Calculated properties

Crystal; Symmetry; Case; Functional; Traction at a rigid opening displacement of 0.25 Å [GPa]; Traction at a rigid opening displacement of 0.45 Å [GPa]; Traction at a rigid opening displacement of 0.53 Å [GPa]; Traction at a rigid opening displacement of 0.65 Å [GPa]; Traction at a rigid opening displacement of 0.9 Å [GPa]; Traction at a rigid opening displacement of 1.4 Å [GPa]
Ru; P63/mmc, No. 194; (0001) cleavage through a layer of substitutional Cu on Ru sites, Cu coverage of the plane 15.79 atoms nm⁻² or 1 per primitive 1×1 cell, no net cell charge, cleavage through a 2.13 Å interlayer gap; r2SCAN; 20.9; 26.0; 26.3; 25.7; 22.2; 13.5